First-principles data

Cd2HfSnO6 (R3)
functional: r2SCANh
computed E_gap: 3.48 eV

Al5 Co1 La1 Pt1 (Imm2)
functional: r2SCAN meta-GGA
calculated density: 6.13 g/cm^3
decomposition energy (negative if stable): 30 meV atom⁻¹
atomisation energy per atom: 4.76 eV per atom
total DOS at the Fermi energy: 0.36 per eV per atom

H1 Ni1 O2 (P-3m1)
functional: r2SCAN+U
calculated density: 4.48 g/cm^3
decomposition energy (negative if stable): 26 meV atom⁻¹
total DOS at the Fermi energy: 0.29 per eV per atom
experiment: H1 Ni1 O2 (β): density 4.62 g/cm³ (powder, X-ray diffraction)

TlZnVO4 (P63)
functional: r2SCAN meta-GGA
enthalpy of formation: -2.00 eV per atom

Ga1 Pt2 Sc1 (Cmcm), temperature: 1200
functional: PET-MAD, by classical dynamics at 300 K
linear thermal expansion coefficient at room temperature from molecular dynamics with a universal interatomic potential: 12.1 ppm/K

Br5 Ga4 Na1 (Cmcm)
functional: r2SCAN+rVV10
calculated density: 4.32 g/cm^3
decomposition energy (negative if stable): 133 meV atom⁻¹
atomisation energy per atom: 2.81 eV per atom

I4 Mo3 S1 (C2/m), spin-restricted
functional: r2SCAN meta-GGA
mean atomic volume: 35.2 Å³/atom

NaCl-type MgPo
functional: HSEsol
computed E_gap: 0.49 eV

Ge1 Zr3 (Cmcm)
functional: r2SCAN meta-GGA
remark: the magnetic order is undecided
net magnetization: 0.05 μ_B/atom

FeVO3 (R-3), start: HSE06
functional: spin-polarised G0W0 from HSE06
E(lowest unoccupied d) − E_CBM (G₀W₀/HSE06): 0.00 eV

B2 Ba1 F2 O3 (P321)
functional: HSE06 hybrid DFT
mean atomic volume: 10.9 Å³/atom

Dy2Mg2AuGe3 (P63/mmc)
functional: r2SCAN meta-GGA
mean atomic volume: 22.2 Å³/atom

NaLaNiO4 (P4/nmm)
functional: r2SCAN+rVV10
remark: the magnetic order is undecided
net magnetization: 0.01 μ_B/atom

Cu1 Fe4 S4 (Pmmn)
functional: r2SCAN+rVV10
calculated density: 4.52 g/cm^3
atomisation energy per atom: 4.41 eV per atom
total DOS at the Fermi energy: 0.00 per eV per atom

Ag1 Cs1 Hg1 Se2 (Cmme)
functional: DD-r2SCANH with spin-orbit coupling
DD-r2SCANH minimum direct gap minus fundamental gap: 0.00 eV

Tl2Te (R-3m)
functional: r2SCAN+rVV10
bulk elastic modulus: 18 GPa